Calculated properties

When tetragonal Cd<sub>5</sub>SSe<sub>2</sub>Te<sub>2</sub> in I4mm is calculated with DFT (r2SCAN), the volume is 25 Å³/atom.